Simulation summary

Crystal & System & Method & Remark & Core-level C 1s binding energy (from the vacuum level of the adsorbate-free surface, calibrated to one measured line) [eV] \\
\hline
CH$_{3}$-functionalized a-SiO$_{2}$ with 4.1 Si-CH$_{3}$ sites per nm² & C atom (in a molecule with no bond to the surface; bonded to 3 H and C; one of 4 alike) of intact adsorbed Hf(NEtMe)4, coverage 0.69 × 10¹⁴ cm⁻² & HSE06 ΔSCF on r2SCAN+rVV10 geometries & its lab check passed, but had no case like this; one small patch, and a learned potential made the glass & 289.29 \\